DFT results

Q: What does PET-OMat-S (machine-learned potential) give for H1 Li1 Rb2 Te1 (P4/mmm)?
A: The heat of formation is -0.5 eV/atom.

Q: What does PBEsol+D3(BJ) give for Al1 As1 Hg1 Se1 (R3m)?
A: The elastic constant C13 is 47.52 GPa, the elastic constant C33 is 125.3 GPa, the elastic constant C44 is 21.96 GPa, the Poisson's ratio (Hill) is 0.340, the aggregate compressional wave velocity VP is 3.950 km s⁻¹ and the transverse acoustic velocity vT in polycrystalline form is 1.945 km s⁻¹.